| crystal | symmetry | case | method | remark | result |
|---|---|---|---|---|---|
| GeNb3S6 | P63/mcm | relaxed using the r2SCAN functional | r²SCAN | - | ballistic-limit conductance per cross-sectional area, current crossing the (0001) plane 0.0675 ×10¹⁵ S/m²; ballistic-limit conductance per cross-sectional area, current crossing the (10-10) plane 0.267 ×10¹⁵ S/m²; ballistic-limit conductance per cross-sectional area, current crossing the (11-20) plane 0.267 ×10¹⁵ S/m²; ballistic-limit conductance per cross-sectional area, current crossing the (10-11) plane 0.252 ×10¹⁵ S/m² |
| L12 TiIr3 | - | relaxed using the r2SCAN functional | HSE06 | - | ballistic-limit conductance per cross-sectional area, current crossing the (001) plane 0.816 ×10¹⁵ S/m²; ballistic-limit conductance per cross-sectional area, current crossing the (110) plane 0.777 ×10¹⁵ S/m²; ballistic-limit conductance per cross-sectional area, current crossing the (111) plane 0.788 ×10¹⁵ S/m² |
| BaNi2Ge2 | I4/mmm | r2SCAN structure | LAK | - | ballistic-limit conductance per cross-sectional area, current crossing the (001) plane 0.260 ×10¹⁵ S/m²; ballistic-limit conductance per cross-sectional area, current crossing the (100) plane 0.642 ×10¹⁵ S/m²; ballistic-limit conductance per cross-sectional area, current crossing the (110) plane 0.593 ×10¹⁵ S/m²; ballistic-limit conductance per cross-sectional area, current crossing the (101) plane 0.638 ×10¹⁵ S/m²; ballistic-limit conductance per cross-sectional area, current crossing the (111) plane 0.595 ×10¹⁵ S/m² |
| ZrOsSi | Pnma | geometry optimized at the r²SCAN level, axis convention b < a < c | PBEsol | it has a gap, or nearly one, in some functional, so may be no metal | ballistic-limit conductance per cross-sectional area, current crossing the (001) plane 0.0943 ×10¹⁵ S/m²; ballistic-limit conductance per cross-sectional area, current crossing the (100) plane 0.0985 ×10¹⁵ S/m²; ballistic-limit conductance per cross-sectional area, current crossing the (010) plane 0.104 ×10¹⁵ S/m²; ballistic-limit conductance per cross-sectional area, current crossing the (110) plane 0.103 ×10¹⁵ S/m²; ballistic-limit conductance per cross-sectional area, current crossing the (101) plane 0.102 ×10¹⁵ S/m²; ballistic-limit conductance per cross-sectional area, current crossing the (011) plane 0.106 ×10¹⁵ S/m² |